4H-silicon carbide, N–C complex (N_{i}–C_{i}), 4H polytype, charge 0, spin 1/2, about C1 symmetry, nucleus: Si with 4 C at 1.85 to 1.91 Å, 2.44 Å from the atom with the most spin, mean of 2 alike; HSE06 (remark: this charge is never the stable one; the isotropic part lacks core polarization); Si-29 contact hyperfine constant -44.7 MHz; A_dip(²⁹Si) (A∥ = A_iso + 2A_dip) -3.75 MHz
silicon (Si), Fe interstitial defect, charge +1, spin 3/2, about C3v symmetry, nucleus: Si with 4 Si at 2.35 to 2.42 Å and 1 Fe at 2.43 Å, 2.43 Å from the atom with the most spin, mean of 3 alike; DD-PBE0 on HSE06 geometries (remark: the isotropic part lacks core polarization); Si-29 contact hyperfine constant 0.13 MHz; A_dip(²⁹Si) (A∥ = A_iso + 2A_dip) 1.45 MHz
β-silicon nitride in P6_3/m, H–Ge complex (H_{i}–Ge_{Si}), charge 0, spin 1/2, about Cs symmetry, nucleus: Si with 4 N at 1.71 to 1.74 Å, 2.91 Å from the atom with the most spin, mean of 2 alike; r²SCAN on HSE06 geometries (remark: this charge is never the stable one; the isotropic part lacks core polarization); Si-29 contact hyperfine constant 5.02 MHz; A_dip(²⁹Si) (A∥ = A_iso + 2A_dip) -0.50 MHz
quartz (silica) in P3_221, vacancy–P complex (V_{O}–P_{Si}), charge 0, spin 1/2, about C1 symmetry, nucleus: Si with 3 O at 1.64 Å, with the most spin; PBEsol on HSE06 geometries (remark: the isotropic part lacks core polarization); Si-29 contact hyperfine constant -922 MHz; A_dip(²⁹Si) (A∥ = A_iso + 2A_dip) -36.0 MHz